DFT results

DFT (PBEsol) gives H migration by the interstitial mechanism in diamond cubic Si in Fd-3m (path: the lowest for long-range travel, charge -1) (remark: the same calculation in r2SCAN missed its lab check) a migration volume (positive if pressure raises the barrier) of -0.4 Å^3, a strain derivative of the migration barrier for biaxial strain in the (001) plane (tensile positive) of 3 meV/%, a lower limit over orientations of the slope of hopping barrier versus tensile strain, uniaxial loading along [110] of -30 meV/% and a largest (most positive) strain coefficient of the migration energy among orientations, under uniaxial tension along [110] of 32 meV/%.